Simulation summary

With PBEsol, we obtain for Zr<sub>2</sub>VW (R-3m) a density of 9.551 g/cm³, a mean distance to the closest neighbouring atom of 2.858 Å, a cell parameter a of 4.662 Å, a unit cell dimension c of 11.56 Å and a mean distance between the tungsten site and the 8 closest atoms of 2.867 Å.
With r2SCAN+D3(BJ), we obtain for Y<sub>5</sub>N<sub>4</sub> (R-3m) a density of 5.577 g/cm³, a mean distance to the closest neighbouring atom of 2.375 Å, a cell parameter a of 3.471 Å, a unit cell dimension c of 42.84 Å and an average Y-site bond length (first coordination sphere) of 2.433 Å.
With r2SCAN, we obtain for ordered AlAs<sub>0.6</sub>Sb<sub>0.4</sub> (I-4m2) a density of 3.947 g/cm³, a mean distance to the closest neighbouring atom of 2.533 Å, a cell parameter a of 4.161 Å, a unit cell dimension c of 29.31 Å and a mean distance between the aluminum site and the 4 closest atoms of 2.547 Å.
Calculations on SrPbSO<sub>6</sub> (P312) with HSE06 yield a density of 5.852 g/cm³, a mean distance to the closest neighbouring atom of 1.824 Å, a cell parameter a of 5.149 Å, a unit cell dimension c of 5.226 Å and a mean distance between the strontium site and the 6 closest atoms of 2.539 Å.